Compound  Space group  System  Theory  Remark  Highest optical phonon frequency at Γ [cm-1]
PdLa2Mg2  No. 139  biaxial ε∥ = +1.5%, (001) plane  HSEsol  without LO-TO splitting  217